Ti-terminated C49 TiSi2(010) / 8 O atoms per nm² / Si2-terminated C49 TiSi2(010) junction, stack given from the bottom upwards, close-packed rows aligned by r2SCAN (remark: an idealized interface; a lower structure may exist) => average Bader charge of O atoms in the interlayer -1.45 e, minimum O-Si distance 1.67 Å, minimum O-Ti distance 1.89 Å